First-principles data

Q: What does DFT-PBEsol give for hexagonal ZrCuSn (#187)?
A: The formation enthalpy is -0.4 eV/atom.

Task: estimate the DFT (LDA) result for rhombohedral AuAlS2 (#166) (remark: doubtful: it includes the strain energy of another functional's geometry).
Answer: formation enthalpy -0.8 eV/atom

Task: estimate the SCAN+rVV10 result for trigonal TaPtS3Se (#156).
Answer: formation enthalpy -0.5 eV/atom

Q: What does DFT (LDA) give for monoclinic AlNbO4 (remark: doubtful: it includes the strain energy of another functional's geometry)?
A: The formation enthalpy is -3.1 eV/atom.

Task: estimate the DFT-HSE06 result for Mg5GaSn (P4/mmm).
Answer: formation enthalpy -0.1 eV/atom

Q: What does vdW-DF-cx give for SrScSb (P4/nmm)?
A: The formation enthalpy is -0.8 eV/atom.

Task: estimate the PET-OMat-S (machine-learned potential) result for tetragonal Ga6AlSb7 (#119).
Answer: formation enthalpy -0.1 eV/atom

Q: What does r2SCAN+D3(BJ) give for rhombohedral H6S2IBr (#160) (remark: doubtful: it relaxed to a cell whose proportions differ from the given one's by over 8%)?
A: The formation enthalpy is -0.3 eV/atom.